DFT results

Crystal, Symmetry, System, Functional, Remark, Result
CuBe2BS4, No. 121, temperature: 300, Boltzmann equation in the hybrid HSE06, -, "directionally averaged HSE06 κL at 300 K 21.2 W m-1 K-1; smallest principal value of the HSE06 BTE lattice thermal conductivity tensor at 300 K 20.67 W m-1 K-1; anisotropy factor κ_lat(max)/κ_lat(min) at T = 300 K from the BTE with the HSE06 hybrid functional 1.08; mean relative phonon linewidth at 300 K (BTE, HSE06) 0.82 %; relative weight of the Wigner coherence term in κ_lat at 300 K (BTE with the HSE06 hybrid functional) 0.97 %"
Rb2Si2O5, P-43m, temperature: 300, Boltzmann equation in the hybrid HSE06, -, "directionally averaged HSE06 κL at 300 K 1.12 W m-1 K-1; smallest principal value of the HSE06 BTE lattice thermal conductivity tensor at 300 K 1.12 W m-1 K-1; anisotropy factor κ_lat(max)/κ_lat(min) at T = 300 K from the BTE with the HSE06 hybrid functional 1.00; mean relative phonon linewidth at 300 K (BTE, HSE06) 2.73 %; relative weight of the Wigner coherence term in κ_lat at 300 K (BTE with the HSE06 hybrid functional) 14.81 %"
CrRu(BO3)2, No. 148, temperature: 300, Boltzmann equation in the hybrid HSE06, without scattering by spins, directionally averaged HSE06 κL at 300 K 44.9 W m-1 K-1; smallest principal value of the HSE06 BTE lattice thermal conductivity tensor at 300 K 38.76 W m-1 K-1; anisotropy factor κ_lat(max)/κ_lat(min) at T = 300 K from the BTE with the HSE06 hybrid functional 1.24
Zn3Al2Ge3P8, No. 81, temperature: 300, Boltzmann equation in the hybrid HSE06, -, "directionally averaged HSE06 κL at 300 K 28.7 W m-1 K-1; smallest principal value of the HSE06 BTE lattice thermal conductivity tensor at 300 K 25.80 W m-1 K-1; anisotropy factor κ_lat(max)/κ_lat(min) at T = 300 K from the BTE with the HSE06 hybrid functional 1.17; mean relative phonon linewidth at 300 K (BTE, HSE06) 0.59 %"
AlGeO3, No. 162, temperature: 300, Boltzmann equation in the hybrid HSE06, -, "directionally averaged HSE06 κL at 300 K 44.6 W m-1 K-1; smallest principal value of the HSE06 BTE lattice thermal conductivity tensor at 300 K 33.10 W m-1 K-1; anisotropy factor κ_lat(max)/κ_lat(min) at T = 300 K from the BTE with the HSE06 hybrid functional 1.52; mean relative phonon linewidth at 300 K (BTE, HSE06) 0.59 %; relative weight of the Wigner coherence term in κ_lat at 300 K (BTE with the HSE06 hybrid functional) 1.17 %"
InAl4N5, No. 119, temperature: 300, Boltzmann equation in the hybrid HSE06, -, "directionally averaged HSE06 κL at 300 K 101.0 W m-1 K-1; smallest principal value of the HSE06 BTE lattice thermal conductivity tensor at 300 K 42.25 W m-1 K-1; anisotropy factor κ_lat(max)/κ_lat(min) at T = 300 K from the BTE with the HSE06 hybrid functional 3.09; mean relative phonon linewidth at 300 K (BTE, HSE06) 0.20 %; relative weight of the Wigner coherence term in κ_lat at 300 K (BTE with the HSE06 hybrid functional) 0.00 %"
AlSbO4, Cmmm, temperature: 300, Boltzmann equation in the hybrid HSE06, -, "directionally averaged HSE06 κL at 300 K 44.2 W m-1 K-1; smallest principal value of the HSE06 BTE lattice thermal conductivity tensor at 300 K 26.90 W m-1 K-1; anisotropy factor κ_lat(max)/κ_lat(min) at T = 300 K from the BTE with the HSE06 hybrid functional 2.17; mean relative phonon linewidth at 300 K (BTE, HSE06) 0.79 %; relative weight of the Wigner coherence term in κ_lat at 300 K (BTE with the HSE06 hybrid functional) 0.62 %"
ZrSnO4, No. 65, temperature: 300, Boltzmann equation in the hybrid HSE06, -, "directionally averaged HSE06 κL at 300 K 30.5 W m-1 K-1; smallest principal value of the HSE06 BTE lattice thermal conductivity tensor at 300 K 24.50 W m-1 K-1; anisotropy factor κ_lat(max)/κ_lat(min) at T = 300 K from the BTE with the HSE06 hybrid functional 1.68; mean relative phonon linewidth at 300 K (BTE, HSE06) 1.27 %; relative weight of the Wigner coherence term in κ_lat at 300 K (BTE with the HSE06 hybrid functional) 1.02 %"
Al2Ta6O11, No. 164, temperature: 300, Boltzmann equation in the hybrid HSE06, -, "directionally averaged HSE06 κL at 300 K 26.4 W m-1 K-1; smallest principal value of the HSE06 BTE lattice thermal conductivity tensor at 300 K 18.16 W m-1 K-1; anisotropy factor κ_lat(max)/κ_lat(min) at T = 300 K from the BTE with the HSE06 hybrid functional 1.68; mean relative phonon linewidth at 300 K (BTE, HSE06) 0.74 %; relative weight of the Wigner coherence term in κ_lat at 300 K (BTE with the HSE06 hybrid functional) 0.85 %"
Ra2SiO4, No. 62, temperature: 300, Boltzmann equation in the hybrid HSE06, -, "directionally averaged HSE06 κL at 300 K 0.86 W m-1 K-1; smallest principal value of the HSE06 BTE lattice thermal conductivity tensor at 300 K 0.71 W m-1 K-1; anisotropy factor κ_lat(max)/κ_lat(min) at T = 300 K from the BTE with the HSE06 hybrid functional 1.38; mean relative phonon linewidth at 300 K (BTE, HSE06) 6.28 %; relative weight of the Wigner coherence term in κ_lat at 300 K (BTE with the HSE06 hybrid functional) 31.24 %"
HfSnO4, No. 65, temperature: 300, Boltzmann equation in the hybrid HSE06, -, "directionally averaged HSE06 κL at 300 K 33.9 W m-1 K-1; smallest principal value of the HSE06 BTE lattice thermal conductivity tensor at 300 K 25.34 W m-1 K-1; anisotropy factor κ_lat(max)/κ_lat(min) at T = 300 K from the BTE with the HSE06 hybrid functional 1.92; mean relative phonon linewidth at 300 K (BTE, HSE06) 1.03 %; relative weight of the Wigner coherence term in κ_lat at 300 K (BTE with the HSE06 hybrid functional) 0.97 %"
Sc2RuGe, No. 216, temperature: 300, Boltzmann equation in the hybrid HSE06, -, "directionally averaged HSE06 κL at 300 K 1.8 W m-1 K-1; smallest principal value of the HSE06 BTE lattice thermal conductivity tensor at 300 K 1.75 W m-1 K-1; anisotropy factor κ_lat(max)/κ_lat(min) at T = 300 K from the BTE with the HSE06 hybrid functional 1.00; mean relative phonon linewidth at 300 K (BTE, HSE06) 7.63 %; relative weight of the Wigner coherence term in κ_lat at 300 K (BTE with the HSE06 hybrid functional) 23.00 %"
cristobalite-type boron arsenate, No. 82, temperature: 300, Boltzmann equation in the hybrid HSE06, -, "directionally averaged HSE06 κL at 300 K 42.5 W m-1 K-1; smallest principal value of the HSE06 BTE lattice thermal conductivity tensor at 300 K 35.67 W m-1 K-1; anisotropy factor κ_lat(max)/κ_lat(min) at T = 300 K from the BTE with the HSE06 hybrid functional 1.29; mean relative phonon linewidth at 300 K (BTE, HSE06) 0.76 %; relative weight of the Wigner coherence term in κ_lat at 300 K (BTE with the HSE06 hybrid functional) 0.25 %"
MgZnS2, P-4m2, temperature: 300, Boltzmann equation in the hybrid HSE06, -, "directionally averaged HSE06 κL at 300 K 17.5 W m-1 K-1; smallest principal value of the HSE06 BTE lattice thermal conductivity tensor at 300 K 14.97 W m-1 K-1; anisotropy factor κ_lat(max)/κ_lat(min) at T = 300 K from the BTE with the HSE06 hybrid functional 1.25; mean relative phonon linewidth at 300 K (BTE, HSE06) 0.94 %; relative weight of the Wigner coherence term in κ_lat at 300 K (BTE with the HSE06 hybrid functional) 0.52 %"
AlGe2P, No. 25, temperature: 300, Boltzmann equation in the hybrid HSE06, -, "directionally averaged HSE06 κL at 300 K 26.9 W m-1 K-1; mean relative phonon linewidth at 300 K (BTE, HSE06) 0.37 %; relative weight of the Wigner coherence term in κ_lat at 300 K (BTE with the HSE06 hybrid functional) 1.46 %"
MgCo2V2O8, No. 12, temperature: 300, Boltzmann equation in the hybrid HSE06, without scattering by spins, directionally averaged HSE06 κL at 300 K 5.7 W m-1 K-1; smallest principal value of the HSE06 BTE lattice thermal conductivity tensor at 300 K 5.00 W m-1 K-1; anisotropy factor κ_lat(max)/κ_lat(min) at T = 300 K from the BTE with the HSE06 hybrid functional 1.28
barium aluminum tantalate, No. 225, temperature: 300, Boltzmann equation in the hybrid HSE06, -, "directionally averaged HSE06 κL at 300 K 8.2 W m-1 K-1; smallest principal value of the HSE06 BTE lattice thermal conductivity tensor at 300 K 8.16 W m-1 K-1; anisotropy factor κ_lat(max)/κ_lat(min) at T = 300 K from the BTE with the HSE06 hybrid functional 1.00; mean relative phonon linewidth at 300 K (BTE, HSE06) 1.81 %; relative weight of the Wigner coherence term in κ_lat at 300 K (BTE with the HSE06 hybrid functional) 4.81 %"
copper(II) niobate, No. 23, temperature: 300, Boltzmann equation in the hybrid HSE06, without scattering by spins, directionally averaged HSE06 κL at 300 K 7.05 W m-1 K-1; smallest principal value of the HSE06 BTE lattice thermal conductivity tensor at 300 K 5.22 W m-1 K-1; anisotropy factor κ_lat(max)/κ_lat(min) at T = 300 K from the BTE with the HSE06 hybrid functional 1.83
WTe9O30, No. 148, temperature: 300, Boltzmann equation in the hybrid HSE06, -, "directionally averaged HSE06 κL at 300 K 34.1 W m-1 K-1; smallest principal value of the HSE06 BTE lattice thermal conductivity tensor at 300 K 29.51 W m-1 K-1; anisotropy factor κ_lat(max)/κ_lat(min) at T = 300 K from the BTE with the HSE06 hybrid functional 1.46; mean relative phonon linewidth at 300 K (BTE, HSE06) 0.80 %"
MgZnO2, No. 166, temperature: 300, Boltzmann equation in the hybrid HSE06, -, "directionally averaged HSE06 κL at 300 K 10.9 W m-1 K-1; smallest principal value of the HSE06 BTE lattice thermal conductivity tensor at 300 K 9.55 W m-1 K-1; anisotropy factor κ_lat(max)/κ_lat(min) at T = 300 K from the BTE with the HSE06 hybrid functional 1.22; mean relative phonon linewidth at 300 K (BTE, HSE06) 2.95 %; relative weight of the Wigner coherence term in κ_lat at 300 K (BTE with the HSE06 hybrid functional) 4.14 %"
cristobalite-like boron orthophosphate, -, temperature: 300, Boltzmann equation in the hybrid HSE06, -, "directionally averaged HSE06 κL at 300 K 48.3 W m-1 K-1; smallest principal value of the HSE06 BTE lattice thermal conductivity tensor at 300 K 42.89 W m-1 K-1; anisotropy factor κ_lat(max)/κ_lat(min) at T = 300 K from the BTE with the HSE06 hybrid functional 1.19; mean relative phonon linewidth at 300 K (BTE, HSE06) 0.72 %; relative weight of the Wigner coherence term in κ_lat at 300 K (BTE with the HSE06 hybrid functional) 0.43 %"
AgVTeO6, No. 9, temperature: 300, Boltzmann equation in the hybrid HSE06, -, directionally averaged HSE06 κL at 300 K 1.37 W m-1 K-1; smallest principal value of the HSE06 BTE lattice thermal conductivity tensor at 300 K 1.21 W m-1 K-1; anisotropy factor κ_lat(max)/κ_lat(min) at T = 300 K from the BTE with the HSE06 hybrid functional 1.22; mean relative phonon linewidth at 300 K (HSE06) 3.9 %; relative weight of the Wigner coherence term in κ_lat at 300 K (BTE with the HSE06 hybrid functional) 51.03 %
ZnSi3P2, I-4m2, temperature: 300, Boltzmann equation in the hybrid HSE06, -, "directionally averaged HSE06 κL at 300 K 39.7 W m-1 K-1; smallest principal value of the HSE06 BTE lattice thermal conductivity tensor at 300 K 28.07 W m-1 K-1; anisotropy factor κ_lat(max)/κ_lat(min) at T = 300 K from the BTE with the HSE06 hybrid functional 1.62; mean relative phonon linewidth at 300 K (BTE, HSE06) 0.56 %; relative weight of the Wigner coherence term in κ_lat at 300 K (BTE with the HSE06 hybrid functional) 0.21 %"
YCuO2, No. 166, temperature: 300, Boltzmann equation in the hybrid HSE06, -, "directionally averaged HSE06 κL at 300 K 24.6 W m-1 K-1; smallest principal value of the HSE06 BTE lattice thermal conductivity tensor at 300 K 20.45 W m-1 K-1; anisotropy factor κ_lat(max)/κ_lat(min) at T = 300 K from the BTE with the HSE06 hybrid functional 1.60; mean relative phonon linewidth at 300 K (BTE, HSE06) 1.54 %; relative weight of the Wigner coherence term in κ_lat at 300 K (BTE with the HSE06 hybrid functional) 1.70 %"